Calculated properties

Crystal & Case & Theory & Remark & Reverse activation barrier from the separately adsorbed products [eV] \\
\hline
CoCl$_{2}$* → CoCl* + Cl* step on CoSi$_{2}$(111) with Si termination and 9.0 Cl per nm² preadsorbed & 1.12 nm² cell & optB88-vdW//rev-vdW-DF2 & the same calculation in rev-vdW-DF2 missed its lab check on clean surfaces' barriers; the surface itself rearranges; the layer rearranges into a higher form than its reference, and a lower one may exist; the saddle has no imaginary mode on a rigid slab; may include a further rebuilding of the surface; the saddle is mainly another motion than the bond's breaking & 0.84 \\